Simulation summary

| Compound | Space group | Case | Method | Remark | Result |
|---|---|---|---|---|---|
| rhombohedral sodium copper antimonide NaCu4Sb2 | R-3m | relaxed using the r2SCAN functional | LAK + Boltzmann transport with a constant mean free path | the same calculation in r2SCAN missed its lab check; the mean Hall coefficient's sign depends on the scattering that is assumed; so anisotropic that a polycrystal's value can lie far from the mean; numerically unsure, as it hardly conducts in one direction | Hall carrier concentration nH at 295 K (from the magnitude of the mean RH) 0.443 ×10²² cm⁻³ |
| monoclinic HfO2 | P2_1/c | interstitial oxygen, μ_tot(q = -1) = 1 μB, μ_tot(q = -2) = 0 μB | r2SCAN meta-GGA | one charge is never the lowest (negative U); the host also self-traps holes; from an extrapolated curve; such barriers missed their lab check, and real ones can be far lower | height of the crossing point above the initial-state minimum in the configuration coordinate diagram, hole capture at q = -2 0.00 eV; Eb (Marcus), hole capture, q = -2 0.00 eV |
| α-cristobalite SiO2(101) with 4.9 single silanols per nm² | - | O atom (in C10H25HfN2O; bonded to C and Hf; accepting an H bond from O) of the adsorbed product of the step O-Hf(NEtMe)3* + tBuOH → O-Hf(NEtMe)2(OtBu)* + HNEtMe (earlier: Hf(NEtMe)4 binds at O-H and loses NEtMe as HNEtMe), coverage 0.61 per nm² | r2SCAN+rVV10 | the product may have lower forms | bond length d(O-C) 1.44 Å; bond length d(O-Hf) 2.00 Å; d(H···A) of the H-bond accepted from O 1.68 Å; vertical offset Δz from the highest non-H atom of the pre-adsorption surface 1.4 Å |
| vanadium-on-zirconium defect in a suspended monolayer of 1T-ZrSe2 | - | - | HSE06 hybrid DFT | depends on the cell's size; a hybrid suits the metal reservoir poorly; a lower bound, as the guest's own compounds aren't counted; not checked against measurements | formation energy of the neutral defect, Zr-rich, relative to body-centred cubic V 2.34 eV; formation energy of the neutral defect, Se-rich, relative to body-centred cubic V -2.36 eV |
| zinc-blende GaAs | F-43m | arsenic vacancy, ground-state configuration in each charge state | HSE06 hybrid DFT | - | (+/−) thermodynamic transition level above the valence band edge 0.80 eV; rate of change with pressure of ET − EV for the (+1/-1) level -59 meV/GPa; pressure coefficient of the energy separation from the (+1/-1) level up to the CBM 176 meV/GPa |
| H2O2 on the (0001) face of hydroxylated hexagonal La2O3 with 10.0 OH/nm² | - | undissociated, 0.83 molecules/nm² | HSE06-D3//r2SCAN+rVV10 | not checked against measurements; one of several forms of this termination; the surface is metastable, as it has a lower form | adsorption energy E_ads (negative = exothermic) -1.16 eV |
| gaseous WHBr3 | - | - | PBE0-D3(BJ) | - | spin-state splitting EBS-singlet − E_triplet 34.1 kJ mol⁻¹ |
| Pb2BiAuTe2S3 | Pmmn | r2SCAN structure, axes a < c < b | LAK + Boltzmann transport with a constant mean free path | the same calculation in r2SCAN missed its lab check; without dispersion, so weakly bound layers or chains may lie too far apart; so anisotropic that a polycrystal's value can lie far from the mean; numerically unsure, as it hardly conducts in one direction | low-field Hall coefficient R0 for H ∥ a at T = 295 K -1.52 ×10⁻¹⁰ m³/C; ordinary low-field Hall coefficient RH for B ∥ b at 295 K (negative for electrons) 12.7 ×10⁻¹⁰ m³/C; normal Hall coefficient at 295 K in a weak magnetic field parallel to c (negative for n-type conduction) -23.9 ×10⁻¹⁰ m³/C; directional mean of the ordinary Hall coefficient for ωcτ ≪ 1 at 295 K (RH < 0 for electrons) -4.24 ×10⁻¹⁰ m³/C |
| alpha-GaN | - | boron atom occupying a gallium lattice site, charge +1, spin 1/2, about C3v symmetry, nucleus: Ga with 4 N at 1.95 Å, 2.96 Å from the atom with the most spin | DD-PBE0 on HSE06 geometries | - | ⁶⁹Ga nuclear quadrupole coupling eQV_zz/h 0.25 MHz; Voronoi atomic spin population ρ -0.003 electrons |
| hydroxylated monoclinic ZrO2(-111), with 4.5 bridging OH per nm² | - | reaction O-[C5H13O2Si]* + Hf(NMe2)4 → O-Hf(NMe2)3* + [C5H13O2Si]NMe2* (Hf(NMe2)4 = tetrakis(dimethylamido)hafnium) at a full inhibitor layer of trimethoxy(propyl)silane (bound by Si(nPr)(OMe)3 + H* → SiC5H13O2* + CH4O; 2.3 per nm²), less one molecule per cell,, 1.33 nm² cell, gas at 10 Pa | transition-state theory on rev-vdW-DF2//r2SCAN+rVV10 | not checked against measurements; from a constrained structure, not a true saddle; the product can fall back, so it assumes a further step that takes 1 s; the true top may be higher; with estimated vibrations | common logarithm of the net per-site reaction rate in s⁻¹ at 150 °C, competition from other reactions ignored -25.0; common logarithm of the net per-site reaction rate in s⁻¹ at 250 °C, competition from other reactions ignored -24.3; common logarithm of the net per-site reaction rate in s⁻¹ at 350 °C, competition from other reactions ignored -23.8 |
| second transition state in the aqueous cleavage of the Si-O bond of SiF3-OPO(OH)2 (a cluster model of phosphosilicate glass) by acid hydrolysis with H3O⁺ | - | 3 further explicit waters, etchant at 1 mol/L, associative path; at this point: 2 H transfers | ωB97M-V/SMD//B3LYP-D4 | - | Wiberg bond index of the Si–O bond to the leaving group 0.53; intrinsic atomic orbital partial charge on the central silicon atom 2.06 e; leaving O atom charge (IAO) -0.98 e |
| InGaZnO4 | P2/m | W on In's site next to a vacancy of In, Ga and Zn ordered in rows, charge +1, spin 1/2, on the In site with 6 O at a mean 2.19 Å and the In site with 6 O at a mean 2.19 Å, about C1 symmetry, nucleus: Ga with 5 O at 1.87 to 2.16 Å, 4.78 Å from the atom with the most spin | HSE06 hybrid DFT | the isotropic part lacks core polarization | principal value of A(⁶⁹Ga) closest to zero -2.87 MHz; ⁶⁹Ga A-tensor eigenvalue of intermediate magnitude -3.49 MHz; ⁶⁹Ga principal hyperfine coupling constant (largest in magnitude) -3.55 MHz |
| tetragonal calcium cobalt silicide CaCo2Si2 | I4/mmm | - | r2SCAN + Boltzmann transport | this method missed its lab check | phonon-limited electrical resistivity along a at 673 K 35.1 uOhm cm; ρc(673 K), phonon-limited 21.4 uOhm cm; direction-averaged phonon-limited resistivity at 673 K 28.9 uOhm cm |
| Ru(CO)2* dissociation into Ru(CO)* and CO* on Ru(0001) | - | - | rev-vdW-DF2 | - | Ru–O distance in the transition state, breaking bond 3.27 Å; transition-state imaginary-mode wavenumber with immobile slab atoms, sign dropped 42 cm^-1; net Bader charge of the adsorbate at the transition state -0.60 e; ZPE(TS) − ZPE(reactant state) -0.01 eV |
| gas-phase dissociative ionization e⁻ + BF3(SMe2) → BF2(SMe2) + F⁺ + 2 e⁻ | - | - | B2GP-PLYP-D3(BJ)//ωB97X-D3(BJ) | not checked against measurements | thermochemical threshold at 0 K 24.52 eV |
| wurtzite Al0.75Sc0.25N carrying Be on the cation sublattice at 4.17% site occupancy and O on the anion sublattice at 4.17% site occupancy | - | stress-free, one Al34Sc12Be2N46O2 SQS, most favourable unconstrained ferroelectric reversal path identified in a cell of 48 f.u. | HSE06 on r2SCAN+rVV10 geometries | - | theoretical Eg (at the transition state) 4.18 eV |